Computed values

Formula & Space group & System & Theory & Remark & Result \\
\hline
Si–O bond cleavage in SiF$_3$-OSi(OH)$_3$ (a cluster model of SiO$_2$) by HF in aqueous solution & - & 1 further explicit water, 1 mol/L etchant, associative path other than the lowest one found & PBE0-D3(BJ)/SMD//B3LYP-D4 & this method missed its lab check; a structure keeps a stray imaginary mode & activation free energy at 25 °C (largest rise from the reactants or any earlier minimum) 52.5 kJ mol⁻¹ \\
gas-phase formation of SnHCl and GeH$_3$Cl from SnCl$_2$ and GeH$_4$ via ligand exchange & - & - & ωB97X-D3(BJ) & - & entropy of activation at 298 K and 1 bar (singlet pathway, from separated reactants) -142.9 J/(mol K); ΔE$_{ZPE}$ (singlet TS minus separated reactants) 3.4 kJ mol⁻¹ \\
PtCl2(CO)2 on the Si-terminated PtSi(011) surface (axes b < a < c) with a precoverage of 15.8 Si per nm² & - & cell cross-section 1.58 nm^2 & rev-vdW-DF2 & the surface itself rearranges; an adsorbed state may be short-lived; the search may have missed a lower arrangement of the layer & Bader net charge Q$_{ads}$ -2.54 e; adsorption-induced work function change 0.43 eV; highest-frequency harmonic mode of the adsorbate 1746 cm⁻¹ \\
Pd2Si & P-62m & Pt on Si's site, the lowest of the inequivalent sites, rich limits set by the pure elements or spontaneous vacancies, ignoring other compounds & r²SCAN & not checked against measurements & solution energy of Pt under Pd-rich conditions, relative to bulk Pt -0.32 eV; solution energy of Pt under Si-rich conditions, relative to bulk Pt 1.75 eV \\
non-crystalline In–Ga–Zn oxide with [In]:[Ga]:[Zn] = 5:1:6 & - & Zn atom (with a share of the trapped electrons; neighbours O at 1.87, 2.04 and 2.10 Å; nearest metal In at 2.52 Å; 3.88 Å from the defect) at interstitial H (charge -1; as a hydroxyl; nearest metals Zn at 2.3 Å, Zn at 2.6 Å, In at 2.7 Å, In at 2.9 Å and In at 2.9 Å) & LAK on r2SCAN geometries & such values missed their lab check; a learned potential made the glass; it may ionize in a larger cell; metals trap two of the electrons, and in HSE06 such forms are almost never as stable as charge +1; includes a lasting rearrangement of the glass & ⁶⁷Zn NMR quadrupolar coupling parameter C_Q -23.2 MHz; electric-field-gradient (EFG) asymmetry η 0.73 \\
diamond-cubic Ge & Fd-3m & S-vacancy complex (Va$_{\mathrm{Ge}}$–S$_{\mathrm{Ge}}$), expt. lattice, Q = +1, spin state S = 1/2, point symmetry ≈ Cs & DD-PBE0 on HSE06 geometries & probably depends on the cell's size; sensitive to the k-mesh & summed spin population Σρ(Ge) 0.99 electrons; summed spin population Σρ(S) 0.01 electrons \\
amorphous InZnO_x (In/Zn = 1/2) & - & O atom (bonded to 1 In and 3 Zn; 2.99 Å from the defect) at interstitial H (charge -1; as H on metal; nearest metals Zn at 1.6 Å, In at 1.8 Å, Zn at 2.3 Å, Zn at 3.3 Å and In at 3.4 Å) & LAK on r2SCAN geometries & such values missed their lab check; a learned potential made the glass; usually not the lowest form at this charge & nuclear quadrupole coupling constant C_Q of ¹⁷O 2.79 MHz \\
amorphous Ga-Zn oxide (Ga:Zn = 2:1) & - & O atom (bonded to 2 Ga and 1 Zn; 3.93 Å from the defect) at interstitial H (charge -1; as H on metal; nearest metals Zn at 1.6 Å, Ga at 1.8 Å, Ga at 2.9 Å, Zn at 3.1 Å and Zn at 3.2 Å) & r²SCAN & not checked against measurements; a learned potential made the glass; usually not the lowest form at this charge; without the cell's charged background, about 0.2 eV higher per unit of positive charge; with the core hole its sign may differ & ΔE$_B$(O 1s, initial state) with respect to the pristine-film O average -0.16 eV; initial-state O 1s core-level binding energy shift relative to the same atom in the defect-free structure -0.17 eV \\